Simulation summary

harmonic transition-state theory on r2SCAN+rVV10//rev-vdW-DF2 run on the reaction Mo((CH3)3CN)2(N(CH3)2)2* → Mo(CH3C(CH2)(CH3)N)((CH3)3CN)(N(CH3)2)2* + H* on Mo(110) precovered with 2.3 (CH3)3CN per nm², 1.75 nm² cell (remark: the same calculation in rev-vdW-DF2 missed its lab check on clean surfaces' barriers; may be too fast, as any rise to the separated fragments isn't counted) finished: lg(k_fwd/s⁻¹) at 200 °C = 8.0, lg(k_fwd/s⁻¹) at 300 °C = 8.9, lg(k_fwd/s⁻¹) at 400 °C = 9.6, log10 γ (reaction probability per gas-phase collision with the surface, no blocking by the layer, 300 °C) = 0.0
harmonic transition-state theory on rev-vdW-DF2 run on cyclo[CH2CH2CHCHCH]* → CpH* + H* on Ru(10-11) (remark: this method missed its lab check on barriers) finished: lg(k_fwd/s⁻¹) at 200 °C = 12.7, lg(k_fwd/s⁻¹) at 300 °C = 12.9, lg(k_fwd/s⁻¹) at 400 °C = 12.9, lg(k_rev/s⁻¹) at 300 °C, site-normalised, unit coverages = 6.4